Computed values

Within r²SCAN, tetragonal CsCd₂As₄ [#139] is found to have a mass density of 5.29 g cm⁻³ and a Fermi-level density of states of 0.33 per eV per atom. trigonal Y₂CI₂ [#164] was studied in r²SCAN+rVV10, where its electron effective mass for density of states calculations equals 1.75 m_0, its lightest principal electron mass equals 0.36 m_0, its effective electron mass m_n* in the direction of largest mass equals 3.20 m_0, its interband spacing to the next-higher band at the electron band edge equals 3.35 eV, its hole DOS mass equals 1.53 m_0 and its minimum eigenvalue of the hole effective-mass tensor equals 0.59 m_0.